{"compound": "Si", "space_group": "C2/m", "system": "(001) face, 12.5 Å film, hydrogen-capped", "method": "HISS", "computed smallest direct gap [eV]": 1.594, "experiment": "bulk Si (Fd-3m): smallest direct gap 3.4 eV (298 K, at Γ)"}
{"compound": "As4Ga4HgS", "space_group": "R3m", "system": "(11-20) face, 4.0 Å film", "method": "HSEsol", "remark": "doubtful: the cells may differ in a second way, such as a distortion that only some of them made, so their differences needn't come from the stated change", "computed smallest direct gap [eV]": 2.246}